Calculated properties

(1 1 0) Au₂Nb₃ surface (No. 139), 7.2 Å thin film; HISS; work function Φ 4.7 eV
(1 0 0) Mg₂Ru₂Sn surface (No. 127), 6.6 Å thin film; r2SCAN+SOC; work function Φ 3.9 eV
(101̄1) NbTa₆ surface (No. 148), 8.2 Å thin film; r2SCAN+SOC; work function Φ 4.0 eV
(1 1 0) Ru₄VZr₅ surface (No. 123), 4.6 Å thin film; HSE06 hybrid DFT (remark: not the ground state; doubtful); work function Φ 3.8 eV
Ca₂Cu₂Ga, slab model of the (100) surface, ~8 Å thick; GAM; work function Φ 3.0 eV
(1 1 0) MgSc₄Y surface (No. 123), 9.4 Å thin film; MS1; work function Φ 2.9 eV
Ta2CSb2 (R-3m), sheet, 3 layers; optB88-vdW (remark: doubtful); work function Φ 4.5 eV
(112̄0) Hf₂S₃ surface (No. 148), 6.1 Å thin film; r2SCAN meta-GGA; work function Φ 4.6 eV